Simulation summary

amorphous In-Ga-Zn oxide (In:Ga:Zn = 1:2:1), 36 Ga atoms, defect-free, quenched sample 3 / HSE06 on r2SCAN geometries (remark: such values missed their lab check; a learned potential made the glass) / ⁷¹Ga C_Q magnitude averaged over all sites: 18.0 MHz / mean absolute ⁷¹Ga C_Q of the 24 GaO4 sites: 17.9 MHz / mean absolute ⁷¹Ga C_Q of the 11 GaO5 sites: 18.2 MHz
CF2 adsorbed on bare MgO(100), coverage 0.71 per nm², intact / r2SCAN+rVV10 (remark: at best metastable, as a reacted form is lower in r2SCAN+rVV10) / adsorbate net charge from Bader analysis: -0.35 e / vacuum level shift upon adsorption: 0.55 eV
HfO2 + 3.12 at.% Mg (cation basis), orthorhombic Pbca, antipolar, with 1.56% of O sites empty to balance the dopant charge, film constrained in plane to the (111) net of the polar phase, biaxially strained by -1%, own lowest-energy orientation, alloy modeled by one Hf31MgO63 SQS / DFT (r2SCAN) (remark: not checked against measurements) / energy above the polar Pca2_1 film: -15.9 meV per formula unit
the gas-phase reaction Sc(NiPr2)3 → ScH(NiPr2)2 + iPrN=CMe2 / r2SCAN-D4//PBE0-D3(BJ) (remark: not checked against measurements; the saddle lies below the separated products) / Δ‡H at 298 K (one step): 81.7 kJ/mol
F_O in amorphous In-Ga-Zn-O (In:Ga:Zn = 2:3:1), at an O position whose bonds measured 1.85 and 2.02 Å to Ga and 2.09 Å to In before the defect was introduced / hybrid DFT (HSE06) (remark: a learned potential made the glass; not checked against measurements; one site in one model) / charge-state transition level (+/-) under the CBM: -1.26 eV
unsupported 6-cation-layer ZrO2 (100) slab cleaved from the monoclinic P21/c phase, Cl substituted for O at 2 Cl per O, 1 O replaced per 28 Å² on each face / r2SCAN+rVV10 (remark: not checked against measurements) / average metal–chlorine bond distance for surface Cl bonded to 2 cations: 2.62 Å / mean net Bader charge of surface Cl coordinated to 2 metal atoms: -0.64 e / average metal–oxygen bond distance for surface O bonded to 2 cations: 1.91 Å / mean net Bader charge of surface O coordinated to 2 metal atoms: -1.14 e / average metal–oxygen bond distance for surface O bonded to 4 cations: 2.20 Å / mean net Bader charge of surface O coordinated to 4 metal atoms: -1.37 e
a-InGaZnO4 cooled at a rate of 270 × 10¹² K/s, O atom (bonded to 2 In, 1 Ga and 1 Zn at 1.81 to 2.37 Å), quenched, defect-free, sample ID 5 / r2SCAN with semicore states (remark: such values missed their lab check; a learned potential made the glass) / ¹⁷O NMR quadrupolar coupling parameter C_Q: -4.79 MHz
the first transition state in the aqueous cleavage of the Si-N bond of Si(NH2)2(OH)-NHSiH3 (a cluster model of silicon nitride) by H3PO4 with H3O⁺, 3 further explicit waters, etchant at 1 mol/L, its parts already together, associative path; at this point: Si-O forms / B3LYP-D4/C-PCM / distance between the central Si and the leaving N: 1.678 Å / imaginary frequency (absolute value): 61 cm^-1 / forming Si–O bond distance: 2.845 Å / angle θ between the incipient bond and the bond to the leaving group (LG): 80 deg